{"formula": "(1 0 0) monoclinic ordered In0.6Ga0.4As surface", "sg": "C2", "case": "t_film = 18.7 Å", "xc": "DFT-LDA", "calculated bandgap [eV]": 0.62}